Computed values

Compound  Space group  System  Functional  Remark  Result
hexagonal Al2NP  P-6m2  -  MACE-MPA-0+D3(BJ) (machine-learned potential)  doubtful: it relaxed to a cell whose proportions differ from the given one's by over 8%  lowest optical phonon at the zone centre (negative if imaginary) -269.6 cm⁻¹
monoclinic BiSbTe3  P21/m  ε_biax = +1% in the (001) plane, all other strains zero  vdW-DF-cx  -  calculated band gap 0.16 eV
Ta2ZnPb  Pmmm  -  PET-OMat-S (machine-learned potential)  -  volume 19.0 Å³ per atom
trigonal CdHg3Zn2O6  P3m1  pressurized to 9 GPa  BLYP  -  calculated band gap 0.00 eV